Simulation summary

* F1 N1 Sr2 (space group I4₁/amd), partner: Ag(111): r²SCAN+rVV10 work of adhesion to Ag(111) by r2SCAN+rVV10 0.75 J/m²
* CaBe2Ge2-type YIr₂Si₂: r2SCAN mass that the first step takes up as Mg 9.2 %
* P6₃/mmc Mg (0001)/Fm-3m Pb (111), lattice match 2: r²SCAN+rVV10 work of separation 1.11 J/m², shortest distance across 3.06 Å, contact potential 0.240 eV
* Fm-3m LiCl (100)/P4₁2₁2 SiO₂ (001): r²SCAN+rVV10 shortest distance across 1.84 Å, interface dipole -2.19 eV
* Hf3 N2 (space group Immm): r²SCAN+rVV10 formation energy -1.61 eV per atom
* I4/mmm In (101) contact to P-3m1 CaI₂ (0001): r²SCAN+rVV10 with HSE06 band edges (remark: this method failed a lab check: a barrier's change between two metals on one substrate) electron barrier 1.17 eV, hole barrier 3.11 eV
* Fm-3m HfN (100)/Cmcm TaB (010): r²SCAN+rVV10 work of separation 6.24 J/m², shortest distance across 2.20 Å, contact potential -2.20 eV
* Fm-3m CsF (110)/Pbam Ca₂SnO₄ (010): r²SCAN+rVV10 work of separation 1.18 J/m², shortest distance across 2.08 Å, interface dipole -3.55 eV
* Fm-3m CdF₂ (110) deposited on P3₂21 SiO₂ (10-10): r²SCAN+rVV10 with HSE06 band edges valence offset (film less substrate) -1.87 eV, conduction offset (film less substrate) -4.51 eV
* Fm-3m TiN (100) contact to Fm-3m SnF₃ (100): r²SCAN+rVV10 with HSE06 band edges (remark: this method failed a lab check: a barrier's change between two metals on one substrate) electron barrier 1.73 eV, hole barrier 2.24 eV
* C8 Re1 W7 (space group P-6m2): r2SCAN shear modulus 314 GPa, Young's modulus 751 GPa
* Hf3V3BeGe2 (space group P-62m): PBEsol volume 15.6 Å³ per atom
* P6₃/mmc V₂AlC (0001)/Pna2₁ ZnSiN₂ (010): r²SCAN+rVV10 (remark: this method failed a lab check: work of separation) work of separation 3.41 J/m²
* Fm-3m LiBr (110) deposited on P6₃mc AlN (11-20): r²SCAN+rVV10 with HSE06 band edges valence offset (film less substrate) -0.692 eV, conduction offset (film less substrate) -0.203 eV
* P63mc BeO(0001)A on R3m MoS2(0001): r²SCAN+rVV10 work of separation 0.377 J/m², shortest distance across 3.02 Å, interface dipole 0.0747 eV
* Fm-3m MgO (100) deposited on P-43m Cu₃NbSe₄ (100): r²SCAN+rVV10 with HSE06 band edges valence offset (film less substrate) -1.24 eV, conduction offset (film less substrate) 3.31 eV